Calculated properties

Formula; System; Method; Remark; Result
the gas-phase abstraction Ru(C2H5)Cp(CO)2 + Br → Ru(CH3CH)Cp(CO)2 + HBr; -; collision-limit rate theory on PBE0-D3(BJ)//ωB97X-D3(BJ); "not checked against measurements; no saddle was found, and the real rate may be far lower"; "log10 of the upper-bound bimolecular rate constant in cm³/(molecule·s) at 100 °C (high-pressure limit) -11.9; log10 of the upper-bound bimolecular rate constant in cm³/(molecule·s) at 200 °C (high-pressure limit) -11.0; log10 of the upper-bound bimolecular rate constant in cm³/(molecule·s) at 300 °C (high-pressure limit) -10.4; log10 of the upper-bound bimolecular rate constant in cm³/(molecule·s) at 400 °C (high-pressure limit) -10.0"
the gas-phase ligand exchange RuHCl3 + BH3 → RuH2Cl2 + BH2Cl; -; collision theory for hard spheres 5 Å across; "not checked against measurements; no saddle was found, and the real rate may be far lower; one step's saddle wasn't found in DFT; needs a change of spin, so may be far slower"; "log₁₀ k∞ at 100 °C (upper limit, singlet PES, k∞ in cm³ molec⁻¹ s⁻¹) -9.2; log₁₀ k∞ at 200 °C (upper limit, singlet PES, k∞ in cm³ molec⁻¹ s⁻¹) -9.2; log₁₀ k∞ at 300 °C (upper limit, singlet PES, k∞ in cm³ molec⁻¹ s⁻¹) -9.1; log₁₀ k∞ at 400 °C (upper limit, singlet PES, k∞ in cm³ molec⁻¹ s⁻¹) -9.1"
gas-phase ligand-exchange reaction SnHCl + BH3 → SnH2 + BH2Cl; -; collision-limit rate theory on r2SCAN-D4//ωB97X-D3(BJ); "not checked against measurements; no saddle was found, and the real rate may be far lower; the pair may be trapped as a complex"; "log10 of the upper-bound bimolecular rate constant in cm³/(molecule·s) at 100 °C (high-pressure limit) -14.5; log10 of the upper-bound bimolecular rate constant in cm³/(molecule·s) at 200 °C (high-pressure limit) -13.4; log10 of the upper-bound bimolecular rate constant in cm³/(molecule·s) at 300 °C (high-pressure limit) -12.6; log10 of the upper-bound bimolecular rate constant in cm³/(molecule·s) at 400 °C (high-pressure limit) -12.1"
the gas-phase ligand exchange Ti(N(CH3)2)4 + AlI3 → Ti(N(CH3)2)3I + Al(N(CH3)2)I2; -; collision theory for hard spheres 5 Å across; "not checked against measurements; no saddle was found, and the real rate may be far lower; the pair may be trapped as a complex"; "log10 of the upper-bound bimolecular rate constant in cm³/(molecule·s) at 100 °C (high-pressure limit) -9.7; log10 of the upper-bound bimolecular rate constant in cm³/(molecule·s) at 200 °C (high-pressure limit) -9.7; log10 of the upper-bound bimolecular rate constant in cm³/(molecule·s) at 300 °C (high-pressure limit) -9.6; log10 of the upper-bound bimolecular rate constant in cm³/(molecule·s) at 400 °C (high-pressure limit) -9.6"
reaction of AlF3 with CH3CH2OH to form Al(CH3CH2O)F2 and HF in the gas phase; -; collision-limit rate theory on CCSD(T)//ωB97X-D3(BJ); "the same calculation in ωB97M-V missed its lab check on rates; no saddle was found, and the real rate may be far lower; the pair may be trapped as a complex"; "log10 of the upper-bound bimolecular rate constant in cm³/(molecule·s) at 100 °C (high-pressure limit) -15.4; log10 of the upper-bound bimolecular rate constant in cm³/(molecule·s) at 200 °C (high-pressure limit) -14.2; log10 of the upper-bound bimolecular rate constant in cm³/(molecule·s) at 300 °C (high-pressure limit) -13.4; log10 of the upper-bound bimolecular rate constant in cm³/(molecule·s) at 400 °C (high-pressure limit) -12.8"
gas-phase protolysis Ir(acac)(CO)2 + (CH3)3CNH2 → Ir((CH3)3CNH)(CO)2 + Hacac; Hacac: acetylacetone (enol), acac: acetylacetonate; collision-limit rate theory on PBE0-D3(BJ)//ωB97X-D3(BJ); "the same calculation in ωB97M-V missed its lab check on rates; no saddle was found, and the real rate may be far lower"; "log10 of the upper-bound bimolecular rate constant in cm³/(molecule·s) at 100 °C (high-pressure limit) -24.4; log10 of the upper-bound bimolecular rate constant in cm³/(molecule·s) at 200 °C (high-pressure limit) -21.1; log10 of the upper-bound bimolecular rate constant in cm³/(molecule·s) at 300 °C (high-pressure limit) -18.9; log10 of the upper-bound bimolecular rate constant in cm³/(molecule·s) at 400 °C (high-pressure limit) -17.3"
gas-phase protolytic ligand exchange between GaF3 and CH3CH(CH3)OH forming Ga(CH3CH(CH3)O)F2 and HF; -; collision-limit rate theory on ωB97M-V//ωB97X-D3(BJ); "this method missed its lab check on rates; no saddle was found, and the real rate may be far lower; the pair may be trapped as a complex"; "log10 of the upper-bound bimolecular rate constant in cm³/(molecule·s) at 100 °C (high-pressure limit) -12.3; log10 of the upper-bound bimolecular rate constant in cm³/(molecule·s) at 200 °C (high-pressure limit) -12.0; log10 of the upper-bound bimolecular rate constant in cm³/(molecule·s) at 300 °C (high-pressure limit) -11.8; log10 of the upper-bound bimolecular rate constant in cm³/(molecule·s) at 400 °C (high-pressure limit) -11.7"
gas-phase reaction between InF3 and SiF2 yielding the insertion product In(SiF3)F2; -; collision theory for hard spheres 5 Å across; "not checked against measurements; no saddle was found, and the real rate may be far lower; may be far slower at low pressure"; "log10 of the upper-bound bimolecular rate constant in cm³/(molecule·s) at 100 °C (high-pressure limit) -9.5; log10 of the upper-bound bimolecular rate constant in cm³/(molecule·s) at 200 °C (high-pressure limit) -9.4; log10 of the upper-bound bimolecular rate constant in cm³/(molecule·s) at 300 °C (high-pressure limit) -9.4; log10 of the upper-bound bimolecular rate constant in cm³/(molecule·s) at 400 °C (high-pressure limit) -9.4"
gas-phase ligand-exchange reaction TiHF3 + AlH3 → TiH2F2 + AlH2F; -; collision-limit rate theory on ωB97M-V//ωB97X-D3(BJ); "not checked against measurements; no saddle was found, and the real rate may be far lower; one step's saddle wasn't found in DFT"; "log10 of the upper-bound bimolecular rate constant in cm³/(molecule·s) at 100 °C (high-pressure limit) -12.0; log10 of the upper-bound bimolecular rate constant in cm³/(molecule·s) at 200 °C (high-pressure limit) -11.2; log10 of the upper-bound bimolecular rate constant in cm³/(molecule·s) at 300 °C (high-pressure limit) -10.7; log10 of the upper-bound bimolecular rate constant in cm³/(molecule·s) at 400 °C (high-pressure limit) -10.3"
gas-phase ligand exchange MnCp2 + AlH3 → MnHCp + AlH2Cp; -; collision-limit rate theory on r2SCAN-D4//ωB97X-D3(BJ); "not checked against measurements; no saddle was found, and the real rate may be far lower; a ground state's spin is unsure"; "log10 of the upper-bound bimolecular rate constant in cm³/(molecule·s) at 100 °C (high-pressure limit) -11.1; log10 of the upper-bound bimolecular rate constant in cm³/(molecule·s) at 200 °C (high-pressure limit) -10.4; log10 of the upper-bound bimolecular rate constant in cm³/(molecule·s) at 300 °C (high-pressure limit) -9.9; log10 of the upper-bound bimolecular rate constant in cm³/(molecule·s) at 400 °C (high-pressure limit) -9.7"
the gas-phase ligand exchange TiH3F + BH3 → TiH4 + BH2F; -; collision-limit rate theory on ωB97M-V//ωB97X-D3(BJ); "not checked against measurements; no saddle was found, and the real rate may be far lower; the pair may be trapped as a complex"; "log10 of the upper-bound bimolecular rate constant in cm³/(molecule·s) at 100 °C (high-pressure limit) -22.3; log10 of the upper-bound bimolecular rate constant in cm³/(molecule·s) at 200 °C (high-pressure limit) -19.5; log10 of the upper-bound bimolecular rate constant in cm³/(molecule·s) at 300 °C (high-pressure limit) -17.7; log10 of the upper-bound bimolecular rate constant in cm³/(molecule·s) at 400 °C (high-pressure limit) -16.4"
the gas-phase protolysis TiHF3 + H2 → TiH2F2 + HF; -; collision-limit rate theory on PBE0-D3(BJ)//ωB97X-D3(BJ); "the same calculation in ωB97M-V missed its lab check on rates; no saddle was found, and the real rate may be far lower"; "log10 of the upper-bound bimolecular rate constant in cm³/(molecule·s) at 100 °C (high-pressure limit) -36.4; log10 of the upper-bound bimolecular rate constant in cm³/(molecule·s) at 200 °C (high-pressure limit) -30.3; log10 of the upper-bound bimolecular rate constant in cm³/(molecule·s) at 300 °C (high-pressure limit) -26.4; log10 of the upper-bound bimolecular rate constant in cm³/(molecule·s) at 400 °C (high-pressure limit) -23.6"
vapor-phase exchange reaction [Hf(N(CH3)2)4] + Al(CH3)3 → [Hf(N(CH3)2)3(CH3)] + [Al(N(CH3)2)(CH3)2]; -; collision-limit rate theory on r2SCAN-D4//ωB97X-D3(BJ); "not checked against measurements; no saddle was found, and the real rate may be far lower; one step's saddle wasn't found in DFT; the pair may be trapped as a complex"; "log10 of the upper-bound bimolecular rate constant in cm³/(molecule·s) at 100 °C (high-pressure limit) -10.3; log10 of the upper-bound bimolecular rate constant in cm³/(molecule·s) at 200 °C (high-pressure limit) -10.1; log10 of the upper-bound bimolecular rate constant in cm³/(molecule·s) at 300 °C (high-pressure limit) -10.0; log10 of the upper-bound bimolecular rate constant in cm³/(molecule·s) at 400 °C (high-pressure limit) -9.9"
gas-phase ligand-exchange reaction Zr(CH3)Cl3 + Al(CH3)3 → Zr(CH3)2Cl2 + Al(CH3)2Cl; -; collision-limit rate theory on CCSD(T)//ωB97X-D3(BJ); "not checked against measurements; no saddle was found, and the real rate may be far lower"; "log10 of the upper-bound bimolecular rate constant in cm³/(molecule·s) at 100 °C (high-pressure limit) -12.4; log10 of the upper-bound bimolecular rate constant in cm³/(molecule·s) at 200 °C (high-pressure limit) -11.5; log10 of the upper-bound bimolecular rate constant in cm³/(molecule·s) at 300 °C (high-pressure limit) -11.0; log10 of the upper-bound bimolecular rate constant in cm³/(molecule·s) at 400 °C (high-pressure limit) -10.6"
gas-phase ligand-exchange reaction ScCl3 + BBr3 → ScBrCl2 + BBr2Cl; -; collision theory for hard spheres 5 Å across; "not checked against measurements; no saddle was found, and the real rate may be far lower"; "log10 of the upper-bound bimolecular rate constant in cm³/(molecule·s) at 100 °C (high-pressure limit) -9.6; log10 of the upper-bound bimolecular rate constant in cm³/(molecule·s) at 200 °C (high-pressure limit) -9.6; log10 of the upper-bound bimolecular rate constant in cm³/(molecule·s) at 300 °C (high-pressure limit) -9.6; log10 of the upper-bound bimolecular rate constant in cm³/(molecule·s) at 400 °C (high-pressure limit) -9.5"
gas-phase ligand-exchange reaction NbHF4 + BH3 → NbH2F3 + BH2F; -; collision-limit rate theory on PBE0-D3(BJ)//ωB97X-D3(BJ); "not checked against measurements; no saddle was found, and the real rate may be far lower"; "log10 of the upper-bound bimolecular rate constant in cm³/(molecule·s) at 100 °C (high-pressure limit) -11.7; log10 of the upper-bound bimolecular rate constant in cm³/(molecule·s) at 200 °C (high-pressure limit) -11.0; log10 of the upper-bound bimolecular rate constant in cm³/(molecule·s) at 300 °C (high-pressure limit) -10.6; log10 of the upper-bound bimolecular rate constant in cm³/(molecule·s) at 400 °C (high-pressure limit) -10.3"